r²SCAN run on MgCdSSe (Cm) finished: theoretical largest spacing between adjacent energy levels near the Fermi level = 2.173 eV, theoretical highest occupied to lowest unoccupied eigenvalue gap = 2.173 eV
HISS run on ZnGa2SnN4 (Pmm2), Pb substitutional on Sn, substitution level 1/4 (remark: doubtful) finished: theoretical largest spacing between adjacent energy levels near the Fermi level = 1.550 eV
r²SCAN run on Ag3SbSe3 (R-3), neutral He at an interstitial site, supercell size: 28 atoms finished: theoretical largest spacing between adjacent energy levels near the Fermi level = 0.750 eV, theoretical highest occupied to lowest unoccupied eigenvalue gap = 0.750 eV
HSE run on Sn3Ge5Se3Te5 (Pm) finished: theoretical largest spacing between adjacent energy levels near the Fermi level = 0.330 eV, theoretical highest occupied to lowest unoccupied eigenvalue gap = 0.330 eV
vdW-DF-C09 run on AgZnPO4 (I-4), Sn substitutional on P, substitution level 1/5 finished: theoretical largest spacing between adjacent energy levels near the Fermi level = 1.538 eV, theoretical highest occupied to lowest unoccupied eigenvalue gap = 0.000 eV
r²SCAN run on orthorhombic Cd2SnO4, Ge substitutional on Cd, 12.5% Ge doping finished: theoretical largest spacing between adjacent energy levels near the Fermi level = 0.843 eV, theoretical highest occupied to lowest unoccupied eigenvalue gap = 0.843 eV
HSE run on H2CuSeO5 (P-1), neutral F at an interstitial site, supercell size: 36 atoms (remark: doubtful) finished: theoretical largest spacing between adjacent energy levels near the Fermi level = 1.817 eV
HSE run on Cs2PdF4 (P4/mmm) finished: theoretical largest spacing between adjacent energy levels near the Fermi level = 4.024 eV, theoretical highest occupied to lowest unoccupied eigenvalue gap = 4.024 eV
HSE run on BaBe2N2 (I4/mcm), neutral native N interstitial, supercell size: 30 atoms finished: theoretical largest spacing between adjacent energy levels near the Fermi level = 1.428 eV, theoretical highest occupied to lowest unoccupied eigenvalue gap = 1.428 eV, total spin moment per cell = 1 μB, maximum local spin moment = 0.300 μB
r²SCAN run on MgAc2NiO6 (Fm-3m) (remark: doubtful) finished: theoretical largest spacing between adjacent energy levels near the Fermi level = 1.341 eV, theoretical highest occupied to lowest unoccupied eigenvalue gap = 1.341 eV
HSE run on sanmartinite (ZnWO4), Ti substitutional on W, substitution level 1/4 (remark: doubtful) finished: theoretical largest spacing between adjacent energy levels near the Fermi level = 2.255 eV
HSE run on YS2 (C2/m), La substitutional on Y, substitution level 1/8 finished: theoretical largest spacing between adjacent energy levels near the Fermi level = 2.854 eV, theoretical highest occupied to lowest unoccupied eigenvalue gap = 2.854 eV